formula, symmetry, system, theory, remark, conduction-band effective mass [m_e]
ordered Mg0.5Cd0.5PbO2, I4mm, -, DFT-PBE, -, 0.31
ordered Al0.5In1.5O3, R3, -, DFT-PBE, -, 0.19
ordered InSe0.5S0.5, R3m, "two-dimensional (2D) nanosheet, 1-layer", r2SCAN+D3(BJ), -, 0.23
ScGa2Al3N6, C2/m, -, DFT-PBE, doubtful, 0.64
chalcopyrite CdGeP2, -, -, DFT-PBE, -, 0.06
ordered W0.5Mo0.5Se0.5Te1.5, Pm, -, rev-vdW-DF2, -, 0.52
ordered In0.5Ga0.5Se, P3m1, -, PBE+D3(BJ), -, 0.08
ordered In0.4Ga0.4Al0.2As0.6P0.4, Cm, -, PBEsol+D3(BJ), -, 0.05